Calculated properties

With r2SCAN, we obtain for a Zn atom (bonded to 5 O; 2.48 Å from the defect) at interstitial H (charge +1; as a hydroxyl; nearest metals Zn at 2.5 Å, Zn at 2.6 Å, In at 2.7 Å, Zn at 2.9 Å and Zn at 3.0 Å) in melt-quenched amorphous InGaZnO₄ (quench rate 3 K/ps) (remark: not checked against measurements; a learned potential made the glass; without the cell's charged background, about 0.2 eV higher per unit of positive charge; with the core hole its sign may differ) a Zn 1s binding energy shift in the initial-state approximation, relative to the Zn mean in the pristine film of -0.03 eV and a Zn 1s binding energy shift without final-state effects, relative to the same atom in the absence of the defect of -0.12 eV.